First-principles data

crystal, case, method, remark, result
"silanol-terminated SiO2(101) in the α-cristobalite structure, α_OH = 4.9 OH/nm² (single silanols only)", "reaction O-Hf(NEt2)3* + H → O-Hf(NEt2)2* + HNEt2 (ligand's removal by a hydrogen atom; following O-H* + Hf(NEt2)4 → O-Hf(NEt2)3* + HNEt2; the grafted Hf is bonded to one O and one OH of the surface), 1.63 nm² cell", rev-vdW-DF2//r²SCAN+rVV10, not checked against measurements; a lower path may exist, "barrier height with respect to the start of the path 0.37 eV; ΔE‡ measured from the infinitely separated reactants 0.26 eV; ΔE‡_rev (adsorbed products) 0.95 eV; max(E_j − E_i) over all states i and later states j of the reaction path, including the desorbed state 0.55 eV"
β-phase Si3N4(0001) at coverages of 6.0 NH2 nm⁻² and 6.0 NH nm⁻², "reaction Al-N-H* + TiCl4 → Al-N-TiCl3* + HCl (next cycle's ligand exchange; following N-H* + AlMe3 → N-AlMe2* + CH4 and then N-AlMe2* + NH3 → N-AlMe(NH2)* + CH4 and then N-AlMe(NH2)* + NH3 → N-Al(NH2)2* + CH4; the grafted Al is bonded to one N and two NH2 of the surface), 1.50 nm² cell", RPBE//r²SCAN+rVV10, r2SCAN+rVV10 missed its lab check on barriers, "E_a (from the adsorbed state) 1.44 eV; energy of the activated complex with the isolated reactants taken as zero 0.56 eV; ΔE‡_rev (adsorbed products → TS) 0.51 eV; overall barrier E_b (biggest climb from any state to a downstream state, up to and including desorption) 1.44 eV"
(2×1)-reconstructed Si(001) slab with the remaining surface sites capped by H atoms, "reaction Ge2H5* + H* → GeH2* + GeH4(g) (elimination from an adsorbed fragment; the group's GeH3 leaves with the other site's H, and its Ge atom bonds to that site) at the two atoms of one dimer (Si-Ge2H5 and Si-H), 2.36 nm² cell", rev-vdW-DF2//r²SCAN+rVV10, not checked against measurements; a higher saddle may lie on the way; the saddle covers only part of the step, energy barrier 2.30 eV
(111)-oriented germanium in which every top surface atom carries one H atom, "etch step (*Ge)SiHF2 → *GeF + SiHF(g) (SiHF leaving), 1.25 nm² cell", HSE06-D3(BJ)//r²SCAN+rVV10 with a ωB97M-V cluster correction, r2SCAN+rVV10 missed its lab check on barriers; the products lie above the transition state; the saddle covers only part of the step; the saddle may be that of another motion, "activation barrier 2.71 eV; max(E_later − E_earlier) over all pairs of states on the reaction pathway, desorption included 3.44 eV"
bare α-Al2O3(1-102) slab, "etch step (*Cl)2(*O)2AlCl → the surface without it + AlCl3(g) (AlCl3 leaving; once the site has reacted with 3 HCl), 1.22 nm² cell", HSE06-D3(BJ)//r²SCAN+rVV10, not checked against measurements; a lower path may exist; the products lie above the transition state; the saddle covers only part of the step, activation barrier 0.27 eV
adsorbate-free GaN(10-10), "etch step CCl4(g) → CCl3 (on 2 Ga) + Cl (on 1 Ga), where the CCl3 is held only through its Cl, with no bond from its C to the surface (CCl4 breaking its C-Cl bond), 0.99 nm² cell", RPBE//r²SCAN+rVV10, not checked against measurements; a structure isn't fully relaxed; the path was followed in a higher electronic state, energy barrier from the adsorbed reactants to the transition state 0.44 eV; transition-state energy minus the sum of the isolated reactant energies 0.57 eV; overall energy barrier (largest rise from any state to a later one) 0.57 eV